{"compound": "Hf5C4S", "space_group": "P6_3/mmc, No. 194", "method": "DFT (PBE)", "B0 [GPa]": 203}
{"compound": "ErFe4P2", "space_group": "P4_2/mnm, No. 136", "system": "ISPIN = 1", "method": "r2SCAN meta-GGA", "B0 [GPa]": 225}
{"compound": "Sr6SbAsN2", "space_group": "Fm-3m", "system": "no spin", "method": "r2SCAN+rVV10", "B0 [GPa]": 53}
{"compound": "LaIr3", "space_group": "R-3m, No. 166", "method": "r2SCAN meta-GGA", "B0 [GPa]": 198}
{"compound": "TlCuO2", "space_group": "Cmcm, No. 63", "method": "r2SCAN+rVV10", "B0 [GPa]": 43}
{"compound": "EuAg5", "space_group": "P6/mmm, No. 191", "method": "r2SCAN meta-GGA", "B0 [GPa]": 74}
{"compound": "hexagonal Laves phase LuOs2", "method": "r2SCAN meta-GGA", "B0 [GPa]": 239}
{"compound": "Y2Cu3Be4", "space_group": "R-3m, No. 166", "method": "DFT (PBE)", "B0 [GPa]": 97}